Simulation summary

| compound | symmetry | method | result |
|---|---|---|---|
| tetragonal Pd14ZnAl | P4/mmm | DFT (r2SCAN) | unscreened intraband plasma energy 4.96 eV; smallest eigenvalue of the unscreened plasma frequency tensor 4.43 eV; plasmonic FOM (−Re ε/Im ε) at 633 nm 0.70; solar-weighted absorptance of an optically thick sample 29 %; T_lum (film thickness 10 nm) 24 %; spectral width of the hyperbolic regime 0.00 eV |
| La2PdAgAs2O2 | P-4m2 | DFT (r2SCAN) | unscreened intraband plasma energy 3.22 eV; smallest eigenvalue of the unscreened plasma frequency tensor 0.85 eV; lowest bulk plasmon energy 1.61 eV; transparency window width above the plasmon energy 0.47 eV; solar-weighted absorptance of an optically thick sample 60 %; T_lum (film thickness 10 nm) 56 % |
| tetragonal IrCuSn4 | I4_1/amd | DFT (r2SCAN) | unscreened intraband plasma energy 4.69 eV; lowest bulk plasmon energy 14.93 eV; plasmonic FOM (−Re ε/Im ε) at 633 nm 0.21; solar-weighted absorptance of an optically thick sample 36 %; T_lum (film thickness 10 nm) 17 %; spectral width of the hyperbolic regime 0.00 eV |
| tetragonal Mo2Rh9Pd | P4/mmm | DFT (r2SCAN) | unscreened intraband plasma energy 5.35 eV; smallest eigenvalue of the unscreened plasma frequency tensor 4.30 eV; lowest bulk plasmon energy 9.33 eV; plasmonic FOM (−Re ε/Im ε) at 633 nm 0.56; solar-weighted absorptance of an optically thick sample 24 %; T_lum (film thickness 10 nm) 8 % |
| tetragonal HfPt8 | I4/mmm | DFT (r2SCAN) | unscreened intraband plasma energy 5.95 eV; smallest eigenvalue of the unscreened plasma frequency tensor 5.81 eV; plasmonic FOM (−Re ε/Im ε) at 633 nm 0.37; solar-weighted absorptance of an optically thick sample 32 %; T_lum (film thickness 10 nm) 21 %; spectral width of the hyperbolic regime 0.00 eV |
| orthorhombic Hf4ZnGa3 | Pmm2 | DFT (r2SCAN) | unscreened intraband plasma energy 4.13 eV; smallest eigenvalue of the unscreened plasma frequency tensor 3.01 eV; lowest bulk plasmon energy 15.39 eV; plasmonic FOM (−Re ε/Im ε) at 633 nm 0.22; solar-weighted absorptance of an optically thick sample 47 %; T_lum (film thickness 10 nm) 41 % |
| orthorhombic TiPtCu | Cmcm | DFT (r2SCAN) | unscreened intraband plasma energy 4.04 eV; smallest eigenvalue of the unscreened plasma frequency tensor 2.46 eV; lowest bulk plasmon energy 14.08 eV; solar-weighted absorptance of an optically thick sample 46 %; T_lum (film thickness 10 nm) 19 %; spectral width of the hyperbolic regime 0.00 eV |
| trigonal Ti6Sb2N | P-3m1 | DFT (r2SCAN) | unscreened intraband plasma energy 2.47 eV; smallest eigenvalue of the unscreened plasma frequency tensor 2.41 eV; lowest bulk plasmon energy 18.01 eV; plasmonic FOM (−Re ε/Im ε) at 633 nm 0.18; solar-weighted absorptance of an optically thick sample 44 %; T_lum (film thickness 10 nm) 30 % |
| monoclinic Zr6P2S | C2/m | DFT (r2SCAN) | unscreened intraband plasma energy 2.86 eV; smallest eigenvalue of the unscreened plasma frequency tensor 2.60 eV; lowest bulk plasmon energy 18.47 eV; solar-weighted absorptance of an optically thick sample 45 %; T_lum (film thickness 10 nm) 25 %; spectral width of the hyperbolic regime 0.00 eV |
| Ir2AgZn3 | Cmmm | DFT (r2SCAN) | unscreened intraband plasma energy 4.91 eV; smallest eigenvalue of the unscreened plasma frequency tensor 4.41 eV; lowest bulk plasmon energy 18.71 eV; plasmonic FOM (−Re ε/Im ε) at 633 nm 0.04; solar-weighted absorptance of an optically thick sample 42 %; T_lum (film thickness 10 nm) 23 % |
| tetragonal Ir4PtIn5 | P4/mmm | DFT (r2SCAN) | unscreened intraband plasma energy 5.90 eV; smallest eigenvalue of the unscreened plasma frequency tensor 5.53 eV; lowest bulk plasmon energy 14.78 eV; plasmonic FOM (−Re ε/Im ε) at 633 nm 0.09; solar-weighted absorptance of an optically thick sample 42 %; T_lum (film thickness 10 nm) 35 % |
| orthorhombic LaMgPtZn2 | Imm2 | DFT (r2SCAN) | unscreened intraband plasma energy 5.25 eV; smallest eigenvalue of the unscreened plasma frequency tensor 4.68 eV; lowest bulk plasmon energy 12.12 eV; plasmonic FOM (−Re ε/Im ε) at 633 nm 0.62; solar-weighted absorptance of an optically thick sample 32 %; T_lum (film thickness 10 nm) 31 % |
| C14 YMg2 | P63/mmc | DFT (r2SCAN) | unscreened intraband plasma energy 3.25 eV; smallest eigenvalue of the unscreened plasma frequency tensor 3.05 eV; lowest bulk plasmon energy 11.32 eV; plasmonic FOM (−Re ε/Im ε) at 633 nm 0.34; solar-weighted absorptance of an optically thick sample 35 %; T_lum (film thickness 10 nm) 37 % |
| monoclinic Sc3Cu2Ge4 | C2/m | DFT (r2SCAN) | unscreened intraband plasma energy 3.22 eV; smallest eigenvalue of the unscreened plasma frequency tensor 2.68 eV; lowest bulk plasmon energy 16.21 eV; solar-weighted absorptance of an optically thick sample 47 %; T_lum (film thickness 10 nm) 21 %; spectral width of the hyperbolic regime 0.00 eV |
| monoclinic BaCeCuS4 | P2_1/m | DFT (r2SCAN) | unscreened intraband plasma energy 2.07 eV; smallest eigenvalue of the unscreened plasma frequency tensor 0.07 eV; lowest bulk plasmon energy 13.83 eV; solar-weighted absorptance of an optically thick sample 65 %; T_lum (film thickness 10 nm) 69 %; spectral width of the hyperbolic regime 0.12 eV |
| orthorhombic Pd5Bi2 | Cccm | DFT (r2SCAN) | unscreened intraband plasma energy 3.64 eV; smallest eigenvalue of the unscreened plasma frequency tensor 3.15 eV; plasmonic FOM (−Re ε/Im ε) at 633 nm 0.27; solar-weighted absorptance of an optically thick sample 36 %; T_lum (film thickness 10 nm) 20 %; spectral width of the hyperbolic regime 0.00 eV |